r²SCAN gives the point defect V_Zn in IGZO (P2/m, no. 10) (with its cations ordered, net spin 1 μB at charge +1 and 0 μB at charge 0) (remark: one charge is never the lowest (negative U); such values missed their lab check) an effective phonon energy ħΩ in charge state +1, along the +1/0 configuration coordinate of 23 meV, a lattice relaxation energy in charge state 0, starting from the relaxed structure of charge state +1 of 1.28 eV, a dimensionless Huang–Rhys coupling constant S for the defect relaxing in charge state 0 from its charge +1 geometry of 41 and an effective phonon energy ħΩ in charge state 0, along the +1/0 configuration coordinate of 27 meV.
r²SCAN predicts that the point defect Ca_Zr in monoclinic zirconia (net spin 1 μB at charge -1 and 0 μB at charge -2) (remark: one charge is never the lowest (negative U); such values missed their lab check) has an effective phonon energy ħΩ in charge state -1, along the -1/-2 configuration coordinate of 24 meV, a lattice relaxation energy in charge state -2, starting from the relaxed structure of charge state -1 of 0.92 eV, a dimensionless Huang–Rhys coupling constant S for the defect relaxing in charge state -2 from its charge -1 geometry of 19, an effective phonon energy ħΩ in charge state -2, along the -1/-2 configuration coordinate of 40 meV and a 0 K emission peak width (FWHM) for capture of a CBM electron by the -1 charge state of 0.58 eV.
HSE predicts that Mg on Hf's site in HfZrO4 (Pc) (net spin 1 μB at charge +1 and 0 μB at charge 0, in a metastable form at charge 0) (remark: the same atoms are lower as another defect; such values missed their lab check) has an effective phonon energy ħΩ in charge state +1, along the +1/0 configuration coordinate of 34 meV, a lattice relaxation energy in charge state 0, starting from the relaxed structure of charge state +1 of 1.51 eV, a dimensionless Huang–Rhys coupling constant S for the defect relaxing in charge state 0 from its charge +1 geometry of 36, an effective phonon energy ħΩ in charge state 0, along the +1/0 configuration coordinate of 38 meV and a 0 K emission peak width (FWHM) for capture of a CBM electron by the +1 charge state of 0.61 eV.
HSE predicts that interstitial H in diamond-cubic Ge (Fd-3m) (net spin 1 μB at charge 0 and 0 μB at charge -1, in a metastable form at charge 0) (remark: one charge is never the lowest (negative U); such values missed their lab check) has an effective phonon energy ħΩ in charge state 0, along the 0/-1 configuration coordinate of 13 meV, a lattice relaxation energy in charge state -1, starting from the relaxed structure of charge state 0 of 0.13 eV, a dimensionless Huang–Rhys coupling constant S for the defect relaxing in charge state -1 from its charge 0 geometry of 9.0, an effective phonon energy ħΩ in charge state -1, along the 0/-1 configuration coordinate of 14 meV and a 0 K emission peak width (FWHM) for capture of a CBM electron by the 0 charge state of 0.10 eV.
HSE gives the Hᵢ–B_Si complex in low quartz (silica) (net spin 1 μB at charge +1 and 0 μB at charge 0) (remark: one vibration describes it poorly; such values missed their lab check) an effective phonon energy ħΩ in charge state +1, along the +1/0 configuration coordinate of 39 meV, a dimensionless Huang–Rhys coupling constant S for the defect relaxing in charge state 0 from its charge +1 geometry of 53, an effective phonon energy ħΩ in charge state 0, along the +1/0 configuration coordinate of 28 meV and a 0 K emission peak width (FWHM) for capture of a CBM electron by the +1 charge state of 0.60 eV.
HSE predicts that the point defect V_La in hexagonal lanthanum oxide (P3̄m1, no. 164) (net spin 1 μB at charge -2 and 0 μB at charge -3) (remark: one charge is never the lowest (negative U); such values missed their lab check) has an effective phonon energy ħΩ in charge state -2, along the -2/-3 configuration coordinate of 22 meV, a lattice relaxation energy in charge state -3, starting from the relaxed structure of charge state -2 of 1.48 eV, a dimensionless Huang–Rhys coupling constant S for the defect relaxing in charge state -3 from its charge -2 geometry of 52, an effective phonon energy ħΩ in charge state -3, along the -2/-3 configuration coordinate of 25 meV and a 0 K emission peak width (FWHM) for capture of a CBM electron by the -2 charge state of 0.56 eV.
HSE gives the point defect V_Hf in monoclinic hafnium oxide (net spin 0 μB at charge -2 and 1 μB at charge -3, in a metastable form at charge -3) (remark: one charge is never the lowest (negative U); one vibration describes it poorly; such values missed their lab check) an effective phonon energy ħΩ in charge state -2, along the -2/-3 configuration coordinate of 72 meV, a dimensionless Huang–Rhys coupling constant S for the defect relaxing in charge state -3 from its charge -2 geometry of 120 and an effective phonon energy ħΩ in charge state -3, along the -2/-3 configuration coordinate of 32 meV.
r²SCAN gives the point defect Y_Si in beta-silicon nitride (net spin 1 μB at charge 0 and 0 μB at charge -1) (remark: such values missed their lab check) an effective phonon energy ħΩ in charge state 0, along the 0/-1 configuration coordinate of 50 meV, a lattice relaxation energy in charge state -1, starting from the relaxed structure of charge state 0 of 0.61 eV, a dimensionless Huang–Rhys coupling constant S for the defect relaxing in charge state -1 from its charge 0 geometry of 7.5, an effective phonon energy ħΩ in charge state -1, along the 0/-1 configuration coordinate of 68 meV and a 0 K emission peak width (FWHM) for capture of a CBM electron by the 0 charge state of 0.59 eV.